[PBE0-D3(BJ)] gas-phase reaction MoCl2(OH)3 → MoCl(OH)3 + Cl: reactant Mo-Cl distance to the leaving group = 2.407 Å, total Mayer-Wiberg bond order to the leaving ligand = 0.58, k_rel (relaxed force constant) of the bond undergoing dissociation = 124 N/m, atoms-in-molecules (AIM) charge on the leaving ligand in the reactant = -0.63 e, unrelaxed electronic dissociation energy = 351 kJ/mol